Computed values

At the MS-PBEl level, Mo4Ta5Hf (P4/mmm) shows a density of states within about 0.2 eV of the Fermi level of 0.903 states/eV per atom.

At the DFT-r2SCAN level, the (100) surface of YCu4Zn2 (I4/mmm) (9.5 Å film) (remark: doubtful) shows a density of states within about 0.2 eV of the Fermi level of 0.379 states/eV per atom.

According to optB88-vdW, NbVO4 (Cmm2) has a density of states within about 0.2 eV of the Fermi level of 0.515 states/eV per atom, a spin polarisation near the Fermi level of 79.41 % and a largest spin moment on one atom of 1.454 μB.

According to WC, a (0001) film of Ga2PAs (about 13 Å thick, with In for the outermost Ga) has a density of states within about 0.2 eV of the Fermi level of 0.710 states/eV per atom.

According to DFT-r2SCAN, IrLaGe2 (Cmcm) has a density of states within about 0.2 eV of the Fermi level of 0.490 states/eV per atom.

At the DFT-HSE06 level, hafnium indium carbide(11-20) (R3m) (slab thickness = 8.2 Å) shows a density of states within about 0.2 eV of the Fermi level of 0.436 states/eV per atom.

At the DFT-r2SCAN level, the (10-10) surface of Sc3Pt2Ag3 (P-62m) (6.3 Å film) (remark: doubtful) shows a density of states within about 0.2 eV of the Fermi level of 0.723 states/eV per atom.

At the DFT-HSE06 level, a slab cut parallel to the (100) plane of Al2Zn2Ca (approximately 8 Å thick, with Si on the outermost Al sites) (remark: doubtful) shows a density of states within about 0.2 eV of the Fermi level of 0.276 states/eV per atom.

According to DFT-HSE06, Rh2B (Pnnm) has a density of states within about 0.2 eV of the Fermi level of 0.544 states/eV per atom.

According to DFT-PBEsol, Al2Zn3Cu4(10-10) (P-3m1) (slab thickness = 3.6 Å) has a density of states within about 0.2 eV of the Fermi level of 0.476 states/eV per atom.

At the DFT-HSE06 level, BiSnIn3(001) (C2/m) (slab thickness = 10.6 Å) shows a density of states within about 0.2 eV of the Fermi level of 0.370 states/eV per atom.

According to DFT-r2SCAN, a slab cut parallel to the (101) plane of Al2CuSc3 (film thickness ~12 Å, {310}-oriented with respect to the parent cubic axes) has a density of states within about 0.2 eV of the Fermi level of 0.585 states/eV per atom.

At the DFT-PBEsol level, the (11-20) surface of SrNiAl2 (R-3m) (10.4 Å film) (remark: doubtful) shows a density of states within about 0.2 eV of the Fermi level of 0.811 states/eV per atom.

According to DFT-HSE06, the (100) surface of Pd8Au (I4/mmm) (8.3 Å film) has a density of states within about 0.2 eV of the Fermi level of 1.048 states/eV per atom.

According to optPBE-vdW, Zn3Zr2(100) (Fdd2) (slab thickness = 6.9 Å) has a density of states within about 0.2 eV of the Fermi level of 1.142 states/eV per atom.

According to DFT-HSE06, Mo3W2Nb(010) (Cmmm) (slab thickness = 4.7 Å) has a density of states within about 0.2 eV of the Fermi level of 1.461 states/eV per atom.

At the OFR2 level, Nb2Hf2C3 (C2/m) shows a density of states within about 0.2 eV of the Fermi level of 0.311 states/eV per atom.

According to DFT-r2SCAN, the (010) surface of Pt3Pd2Ga (C2/m) (12.5 Å film) has a density of states within about 0.2 eV of the Fermi level of 1.068 states/eV per atom.

At the DFT-r2SCAN level, Sn2ZnSr (P2_1/m) shows a density of states within about 0.2 eV of the Fermi level of 0.222 states/eV per atom.

At the HISS level, Zn4AuPt3(110) (P4/mmm) (slab thickness = 10.1 Å) (remark: doubtful) shows a density of states within about 0.2 eV of the Fermi level of 0.289 states/eV per atom.

According to DFT-r2SCAN, the (11-20) surface of CoAg2Cu (R3m) (8.1 Å film) has a density of states within about 0.2 eV of the Fermi level of 0.410 states/eV per atom, a spin polarisation near the Fermi level of -27.44 % and a largest spin moment on one atom of 2.048 μB.

At the DFT-PBEsol level, AlIr2HfSr(100) (I-4m2) (slab thickness = 17.0 Å) (remark: doubtful) shows a density of states within about 0.2 eV of the Fermi level of 0.503 states/eV per atom.

At the vdW-DF-C09 level, NiGe4(101) (P4/nbm) (slab thickness = 5.7 Å) shows a density of states within about 0.2 eV of the Fermi level of 0.407 states/eV per atom.

According to mTASK, Au2PdLa3Mg3 (P-62m) has a density of states within about 0.2 eV of the Fermi level of 0.754 states/eV per atom.

According to DFT-r2SCAN, the (110) surface of ZrAuZn2 (Fm-3m) (9.0 Å film) (remark: doubtful) has a density of states within about 0.2 eV of the Fermi level of 0.456 states/eV per atom.

At the DFT-PBEsol level, a slab cut parallel to the (010) plane of Pt3CoFe2 (approximately 11 Å in thickness, {110}-oriented in the parent tetragonal frame, manganese in place of the outermost iron) shows a density of states within about 0.2 eV of the Fermi level of 0.942 states/eV per atom, a spin polarisation near the Fermi level of -50.67 % and a largest spin moment on one atom of 4.007 μB.

At the r2SCAN+rVV10 level, NiV2TiSi2(11-20) (R-3m) (slab thickness = 5.5 Å) (remark: doubtful) shows a density of states within about 0.2 eV of the Fermi level of 0.794 states/eV per atom, a spin polarisation near the Fermi level of 9.52 % and a largest spin moment on one atom of 2.420 μB.

At the DFT-PBEsol level, Ni3PdFe(001) (P-1) (slab thickness = 10.7 Å) shows a density of states within about 0.2 eV of the Fermi level of 1.116 states/eV per atom, a spin polarisation near the Fermi level of -67.85 % and a largest spin moment on one atom of 3.141 μB.

According to DFT-HSE06, PdTa8(100) (I4/mmm) (slab thickness = 19.3 Å) has a density of states within about 0.2 eV of the Fermi level of 0.678 states/eV per atom.

At the DFT-HSE06 level, a (100) film of ScMnSi (about 8 Å thick (on the ordered crystal's own axes)) shows a density of states within about 0.2 eV of the Fermi level of 0.417 states/eV per atom, a spin polarisation near the Fermi level of 0.52 % and a largest spin moment on one atom of 3.641 μB.

According to DFT-r2SCAN, Sc2YN(11-20) (R-3m) (slab thickness = 8.1 Å) has a density of states within about 0.2 eV of the Fermi level of 1.007 states/eV per atom.

According to DFT-r2SCAN, SnAsTe3 (P2_1/m) has a density of states within about 0.2 eV of the Fermi level of 0.400 states/eV per atom.